DFT results

## TiCl$_4$(OH$_2$)⁺ → Cl⁺ + TiCl$_3$(OH$_2$) in the gas phase
ωB97M-V//ωB97X-D3(BJ) results
remark: not checked against measurements
0 K dissociation energy: 5.92 eV

## SiBrI$_2$⁻ formation by gas-phase elimination of atomic H from SiHBrI$_2$⁻
ωB97M-V//ωB97X-D3(BJ) results
remark: not checked against measurements
0 K dissociation energy: 1.67 eV

## SiHFCl⁻ formation by gas-phase elimination of atomic Cl from SiHFCl$_2$⁻
ωB97M-V//ωB97X-D3(BJ) results
remark: not checked against measurements
0 K dissociation energy: 3.01 eV

## gas-phase dissociation SnCl2(NHMe2)⁻ → SnCl(NHMe2) + Cl⁻
ωB97M-V//ωB97X-D3(BJ) results
remark: not checked against measurements
0 K dissociation energy: 1.35 eV

## gas-phase dissociation GeCl3(OMe)⁻ → GeCl3⁻ + OCH3
ωB97M-V//ωB97X-D3(BJ) results
remark: not checked against measurements
0 K dissociation energy: 1.33 eV

## F⁺ formation from VF⁺ by V loss in the gas phase
ωB97M-V//ωB97X-D3(BJ) results
remark: not checked against measurements; a ground state's spin is unsure
0 K dissociation energy: 15.66 eV

## [Ti(SH)]⁻ → SH + Ti⁻ (gas phase)
ωB97M-V//ωB97X-D3(BJ) results
remark: not checked against measurements
0 K dissociation energy: 4.12 eV

## gas-phase dissociation Te(SiMe3)⁺ → Te + SiMe3⁺
ωB97M-V//ωB97X-D3(BJ) results
remark: not checked against measurements
0 K dissociation energy: 1.09 eV

## gas-phase dissociation CF3OCF=CF2⁺ → CF2OCFCF2⁺ + F, parent molecule: perfluoro(methyl vinyl ether)
ωB97M-V//ωB97X-D3(BJ) results
remark: not checked against measurements
0 K dissociation energy: 4.00 eV

## gas-phase dissociation GeCl3(NEtMe)⁻ → GeCl2(NEtMe)⁻ + Cl
ωB97M-V//ωB97X-D3(BJ) results
remark: not checked against measurements
0 K dissociation energy: 2.10 eV

## gas-phase dissociation C6H5Cl⁻ (much stretched) → C6H4Cl⁻ (SMILES Clc1[c]cccc1) + H, parent molecule: chlorobenzene
ωB97M-V//ωB97X-D3(BJ) results
remark: not checked against measurements; the ion is at best metastable
0 K dissociation energy: 2.77 eV

## the gas-phase dissociation GaH2I⁻ → GaH2⁻ + I
ωB97M-V//ωB97X-D3(BJ) results
remark: not checked against measurements
0 K dissociation energy: 2.96 eV

## SbCl(NCO)⁻ formation by gas-phase elimination of atomic Cl from SbCl$_2$(NCO)⁻
ωB97M-V//ωB97X-D3(BJ) results
remark: not checked against measurements
0 K dissociation energy: 3.36 eV

## gas-phase reaction SiHClI⁻ → SiHI + Cl⁻
ωB97M-V//ωB97X-D3(BJ) results
remark: not checked against measurements
0 K dissociation energy: 2.33 eV

## gas-phase dissociation ScCl3(SMe2)⁺ → ScCl3 + Me2S⁺
ωB97M-V//ωB97X-D3(BJ) results
remark: not checked against measurements
0 K dissociation energy: 0.35 eV

## rearranged SnOI⁺ → SnI⁺ + O (gas phase)
ωB97M-V//ωB97X-D3(BJ) results
remark: not checked against measurements
0 K dissociation energy: 2.78 eV